Computed values

The band of the bend of OH bonded to two Hf (the 2nd highest in wavenumber of 4 such; one mode per cell) at the reacting site after the step O-H* + SiMe3(NMe2) → O-SiMe3* + HNMe2 on hydroxylated m-HfO₂(-111) with 2.3 terminal and 2.3 bridging OH groups per nm² (1.3 nm² cell) was studied in rev-vdW-DF2 (remark: not checked against measurements; the product may have lower forms), where its infrared intensity per cell for polarization perpendicular to the surface equals 35 km/mol. The band of the torsion of OH bonded to Hf (one mode per cell) at the reacting site before the step Hf-O-H* + SiH3(NiPr2) → Hf-O-SiH3* + HNiPr2 (earlier: HfCl4 binds at O-H and loses Cl as HCl, then H2O replaces the grafted group's Cl with OH, releasing HCl (three times)) on α-cristobalite SiO₂(101) surface with 4.9 single silanol groups per nm² (1.6 nm² cell) was studied in r²SCAN+rVV10 (remark: not checked against measurements; less sure, as it couples to atoms that were held), where its infrared intensity per cell for polarization perpendicular to the surface equals 24 km/mol.